{"compound": "amorphous 1:3:2 indium-gallium-zinc oxide", "system": "O atom (bonded to 1 In, 2 Ga and 1 Zn; 2.50 Å from the defect) at an O vacancy (charge +2; the missing O was bonded to 2 In, 1 Ga and 1 Zn; nearest metals Ga at 2.1 Å, In at 2.3 Å, Zn at 2.5 Å, In at 2.7 Å and Ga at 3.6 Å)", "method": "LAK on r²SCAN geometries", "remark": "such values missed their lab check; a learned potential made the glass; includes a lasting rearrangement of the glass; the sign means little, as η is near 1", "¹⁷O quadrupole coupling constant (C_Q) [MHz]": 1.19}
{"compound": "amorphous SiO2 with 4.1 OH per nm²", "system": "dimethylbis(methylcyclopentadienyl)hafnium adsorbed on a full inhibitor layer of bis(dimethylamino)dimethylsilane (bound by SiMe2(NMe2)2 + H* → SiC4H12N* + C2H7N; 2.1 per nm²), 1.45 nm² cell", "method": "optB88-vdW//r²SCAN+rVV10", "remark": "not checked against measurements; one patch of a glass that a learned potential made; the slab has a lower form", "energy of molecular adsorption, with negative values meaning bound [eV]": -1.21}
{"compound": "oxidative-addition channel of the gas-phase Ir(acac)(CO)2 + HI reaction leading to IrH(acac)I(CO)2", "system": "acac: acetylacetonate", "method": "r²SCAN-D4//ωB97X-D3(BJ)", "remark": "the same calculation in ωB97M-V missed its lab check on transition metals' reaction enthalpies; the path may end in a higher isomer of the product", "molar reaction enthalpy ΔrH at T = 298 K [kJ/mol]": -77.9}
{"compound": "gas-phase formation of TaClF4 and HF from TaF5 and HCl by protonolysis", "method": "PW6B95-D3(BJ)//ωB97X-D3(BJ)", "remark": "the same calculation in ωB97M-V missed its lab check on transition metals' reaction enthalpies", "molar reaction enthalpy ΔrH at T = 298 K [kJ/mol]": 28.5}
{"compound": "splitting of an adsorbed C2H6 molecule into 2 CH3 adspecies on Al/Co-terminated CoAl(110)", "method": "RPBE//rev-vdW-DF2", "remark": "not checked against measurements", "ΔE_rxn (species adsorbed separately) [eV]": 0.41}
{"compound": "H_i in a-In-Zn-O (In:Zn = 1:1)", "system": "mean across samples, EF at CBM, reservoir ½H2", "method": "DD-PBE0", "remark": "a learned potential made the glass; the activation energy is too high, to judge by measurements", "E_f + Em (lowest formation energy, long-range migration barrier), q = +1 [eV]": 0.17}
{"compound": "gas-phase dissociation EtCOOH → CH3CH2CO2 + H", "system": "parent molecule: propionic acid", "method": "CCSD(T)//ωB97X-D3(BJ)", "remark": "not checked against measurements", "BDE at 0 K [eV]": 4.69}
{"compound": "4H-SiC", "space_group": "P63mc", "system": "interstitial C next to interstitial O, 4H polytype, charge -1, spin 1/2, about Cs symmetry, nucleus: C with 4 Si at 1.83 to 1.94 Å, 3.13 Å from the atom with the most spin, mean of 2 alike", "method": "r²SCAN on HSE06 geometries", "net unpaired spin inside the atomic Voronoi polyhedron [electrons]": 0.024}